At the GAM level, neutral V_Sn in Ru4 Sn4 Sr3 (I-42m, #121) (33-atom simulation cell) shows an average DOS within approximately ±0.4 eV of the Fermi level of 0.745 states/eV per atom.